Calculated properties

α-La$_2$O$_6$W(010) surface (film 8.8 angstroms in thickness) was studied in HISS+SOC, where its IP equals 7.97 eV.

Within DFT (r2SCAN), the (010) surface of AgInTiS3 (Cmcm) (22.7 Å film) is found to have an IP of 4.39 eV.

Within hybrid DFT (HSE06), ordered Sn$_{0.25}$Ge$_{0.75}$S$_{0.5}$Se$_{0.5}$(11-20) surface (R3m) (film 3.9 angstroms in thickness) is found to have an IP of 5.30 eV.

strontium iron niobate(010) surface (P2$_1$/c) (film 8.3 angstroms in thickness) was studied in DFT (PBEsol) (remark: not the ground state; doubtful), where its IP equals 4.15 eV.

palladium(II) sulfide(101) surface (P4$_2$/mmc) (film 15.1 angstroms in thickness) was studied in HISS, where its IP equals 6.51 eV.

The (11-20) surface of MgPbSe2 (R3m) (12.0 Å film) was studied in hybrid DFT (HSE06), where its IP equals 5.11 eV.

The (100) surface of AgCuIn2Se4 (I-42m) (14.8 Å film) was studied in HLE16, where its IP equals 6.82 eV.

A (001) film of InI2 (about 11 Å thick, with Cl for the outermost I) was studied in DFT (LDA), where its IP equals 6.18 eV.

Within sX-LDA, Ca$_2$O$_3$Sr(10-10) surface (P-3m1) (film 9.0 angstroms in thickness) is found to have an IP of 3.62 eV.

B$_2$PbSe$_4$(100) surface (I422) (film 7.4 angstroms in thickness) was studied in DFT (r2SCAN), where its IP equals 5.78 eV.

ordered AlAs$_{0.2}$Sb$_{0.8}$(100) surface (Imm2) (film 8.6 angstroms in thickness) was studied in hybrid DFT (HSE06), where its IP equals 5.40 eV.

Within DFT (PBEsol), zircon-type scandium vanadate(110) surface (film 9.6 angstroms in thickness) is found to have an IP of 7.76 eV.

Within DFT (LDA), a 2D sheet of Bi$_4$Sb$_2$SeTe$_8$ is found to have an IP of 5.36 eV.

ordered Cd$_{0.25}$Zn$_{0.75}$S(11-20) surface (R3m) (film 5.8 angstroms in thickness) was studied in DFT (r2SCAN), where its IP equals 6.32 eV.

Within DFT (PBEsol), BaSe$_2$Zn(001) surface (Pnma) (film 15.2 angstroms in thickness) is found to have an IP of 4.96 eV.

Within DFT (PBEsol), ordered In$_{1.5}$Al$_{0.5}$O$_3$(11-20) surface (P-6m2) (film 6.8 angstroms in thickness) is found to have an IP of 6.07 eV.

wolframite-type magnesium molybdate(010) surface (film 5.7 angstroms in thickness) was studied in hybrid DFT (HSE06), where its IP equals 8.15 eV.

Al$_3$As$_2$P(100) surface (I-4m2) (film 6.0 angstroms in thickness) was studied in HSE12, where its IP equals 6.04 eV.

The (11-20) surface of Ba2AuO2Br (R-3m) (8.6 Å film) was studied in r2SCAN+D4, where its IP equals 3.58 eV.

Within DFT (r2SCAN), BiS$_2$Sc(010) surface (C2/c) (film 5.5 angstroms in thickness) is found to have an IP of 4.66 eV.

Within DFT (r2SCAN), a (001)-oriented slab of AuCsTe (≈14 Å thick, Cs → Rb substitution at the outermost Cs sites) is found to have an IP of 3.89 eV.

Within DFT (r2SCAN), ClMnS$_2$Sb(010) surface (Pnma) (film 5.7 angstroms in thickness) (remark: not the ground state) is found to have an IP of 5.08 eV.

A 2D sheet of Pt$_2$SSe$_5$V was studied in DFT (r2SCAN) (remark: doubtful), where its IP equals 5.65 eV.

ordered SrSe$_{0.8}$Te$_{0.2}$(100) surface (I4/m) (film 5.0 angstroms in thickness) was studied in DFT (PBEsol), where its IP equals 4.54 eV.

Within hybrid DFT (HSE06), BaS$_3$Sn(001) surface (Pnma) (film 21.8 angstroms in thickness) is found to have an IP of 5.34 eV.

Within hybrid DFT (HSE06), a (001)-oriented slab of caesium borohydride (roughly 14 angstroms thick, using the ordered phase's crystallographic axes) is found to have an IP of 7.30 eV.

Within DFT (PBEsol), CdPb$_2$Se$_2$Te(11-20) surface (P-3m1) (film 8.6 angstroms in thickness) is found to have an IP of 4.91 eV.

Within mBEEF, a sheet of CoO8Cl2 (R-3) (1 layer) is found to have an IP of 8.16 eV.

Within DFT (PBEsol), AgLaOSe(100) surface (P4/nmm) (film 8.2 angstroms in thickness) is found to have an IP of 3.69 eV.

Within MGGAC, Cd$_2$MgS$_6$Zn$_3$(10-10) surface (P31m) (film 11.7 angstroms in thickness) is found to have an IP of 6.77 eV.

Within HISS, GeO$_6$Ti$_2$(001) surface (P4$_2$/mnm) (film 4.4 angstroms in thickness) is found to have an IP of 6.59 eV.

Cl$_6$HgMnRb$_2$(100) surface (Fm-3m) (film 14.4 angstroms in thickness) was studied in DFT (r2SCAN) (remark: not the ground state), where its IP equals 5.87 eV.